Calculated properties

When CaScGe2 (space group Amm2, no. 38) is calculated with TPSS, the density of states within about 0.2 eV of the Fermi energy is 0.599 states/eV per atom and the Fermi-surface average of vF is 3.706 10⁵ m/s.
When La2CoGe (space group R3m, no. 160) is calculated with PBEsol, the density of states within about 0.2 eV of the Fermi energy is 1.010 states/eV per atom and the Fermi-surface average of vF is 2.023 10⁵ m/s.
We ran r2SCAN+SOC on Hf5Cd (space group P4/mmm, no. 123) and found that its density of states within about 0.2 eV of the Fermi energy is 1.083 states/eV per atom.
When Mo2Si (space group P-31m) is calculated with PBEsol, the density of states within about 0.2 eV of the Fermi energy is 0.453 states/eV per atom.
When InCdVBr6 (space group P312, no. 149) (in the InMnVBr6 lattice) is calculated with r2SCAN, the density of states within about 0.2 eV of the Fermi energy is 0.333 states/eV per atom, the spin polarization near EF is 31.47 % and the largest single-site spin moment (m_max) is 2.428 Bohr magnetons.
When CdHf3N4 (space group Pm-3m, no. 221) is calculated with OFR2, the density of states within about 0.2 eV of the Fermi energy is 0.159 states/eV per atom.
We ran PBEsol+SOC on SrCrF6 (space group R-3m, no. 166) and found that its density of states within about 0.2 eV of the Fermi energy is 0.844 states/eV per atom, its largest single-site spin moment (m_max) is 1.910 Bohr magnetons and its largest magnitude of the atomic orbital moment μL is 0.126 Bohr magnetons.
When V4SiSnC2 (space group P-6m2, no. 187) (in the V4GaSnC2 lattice) is calculated with HSE06, the density of states within about 0.2 eV of the Fermi energy is 0.481 states/eV per atom.
We ran LDA on Ni2Cu2InSn (space group I4mm) and found that its density of states within about 0.2 eV of the Fermi energy is 0.491 states/eV per atom.
We ran PBEsol on W2PtNi (space group Pmm2, no. 25) and found that its density of states within about 0.2 eV of the Fermi energy is 0.693 states/eV per atom, its Fermi-surface average of vF is 3.672 10⁵ m/s, its VRH shear modulus G is 129.6 GPa, its E_VRH is 340.5 GPa, its isotropically averaged Drude plasma energy is 4.930 eV and its directionally averaged resistivity–mean free path product is 9.737 10⁻¹⁶ Ω m².
When TaRu3Al2 (space group Cmmm, no. 65) is calculated with HSEsol, the density of states within about 0.2 eV of the Fermi energy is 0.198 states/eV per atom.
We ran HSE06 on ZrTiNi2Ge4 (space group P4mm, no. 99) (remark: doubtful: the cells may be in different spin or electronic states, so their differences needn't come from the stated change) and found that its density of states within about 0.2 eV of the Fermi energy is 0.428 states/eV per atom.
When Au2HgGeTe4 (space group I-42m, no. 121) (+0.5% strain applied along the [100] axis) is calculated with PBEsol, the density of states within about 0.2 eV of the Fermi energy is 0.170 states/eV per atom, the strain energy per atom is 0.053 meV atom⁻¹ and the tension-positive uniaxial stress is 0.125 GPa.
We ran PBEsol on Fe2NiRu5 (space group I4/mmm) and found that its density of states within about 0.2 eV of the Fermi energy is 1.227 states/eV per atom, its VRH shear modulus G is 174.1 GPa, its E_VRH is 441.9 GPa, its elastic constant C11 is 488.6 GPa, its elastic constant C12 is 241.8 GPa and its elastic constant C13 is 233.9 GPa.
We ran PBEsol on NbRhNi2 (space group P4/mmm, no. 123) and found that its density of states within about 0.2 eV of the Fermi energy is 0.495 states/eV per atom, its Fermi-surface average of vF is 2.377 10⁵ m/s, its VRH shear modulus G is 121.3 GPa, its E_VRH is 313.0 GPa, its elastic constant C11 is 375.2 GPa and its elastic constant C12 is 204.2 GPa.
When In2PtAg (space group P4/mmm) is calculated with r2SCAN, the density of states within about 0.2 eV of the Fermi energy is 0.272 states/eV per atom, the VRH shear modulus G is 14.00 GPa, the E_VRH is 40.18 GPa and the Hill-averaged Poisson ratio is 0.435.
When MgScAu2 (space group Fm-3m, no. 225) is calculated with r2SCAN, the density of states within about 0.2 eV of the Fermi energy is 0.476 states/eV per atom, the Fermi-surface average of vF is 7.834 10⁵ m/s, the isotropically averaged Drude plasma energy is 6.709 eV and the directionally averaged resistivity–mean free path product is 9.300 10⁻¹⁶ Ω m².
We ran HSE03 on Ti2CGe MAX phase and found that its density of states within about 0.2 eV of the Fermi energy is 0.309 states/eV per atom.
When Mo2Al (space group Fmmm, no. 69) is calculated with N12, the density of states within about 0.2 eV of the Fermi energy is 0.657 states/eV per atom, the Fermi-surface average of vF is 5.261 10⁵ m/s, the isotropically averaged Drude plasma energy is 6.056 eV and the directionally averaged resistivity–mean free path product is 8.185 10⁻¹⁶ Ω m².
We ran PBEsol on Ca2Ni3As (space group R-3m, no. 166) (in the Ca2Rh3As lattice) and found that its density of states within about 0.2 eV of the Fermi energy is 0.630 states/eV per atom.
We ran HSE06 on CaYSb (space group P4/nmm) and found that its density of states within about 0.2 eV of the Fermi energy is 0.249 states/eV per atom.
We ran PBEsol on Ti6GaSi (space group Pm-3) and found that its density of states within about 0.2 eV of the Fermi energy is 1.368 states/eV per atom, its VRH shear modulus G is 62.91 GPa, its E_VRH is 163.0 GPa, its elastic constant C11 is 224.8 GPa, its elastic constant C12 is 86.73 GPa and its elastic constant C44 is 59.13 GPa.
When Ti3Au (space group I4/mmm) is calculated with OFR2, the density of states within about 0.2 eV of the Fermi energy is 1.351 states/eV per atom.
When InBPSb (space group R3m, no. 160) is calculated with r2SCAN, the density of states within about 0.2 eV of the Fermi energy is 0.211 states/eV per atom.